Calculated properties

Compound, System, Theory, Length of the defect's shortest oxygen–oxygen bond in a supercell of 70 sites with one k-point [angstrom], "Mean distance from O to 3 La neighbours for the defect's O nearest to La, 70-site cell, one k-point [angstrom]"
hexagonal lanthanum sesquioxide, "(O(i)–O(i)) defect complex, charge -2, at a 6-fold site of O, C1 symmetry", PBEsol at r²SCAN's lattice, 1.457, 2.573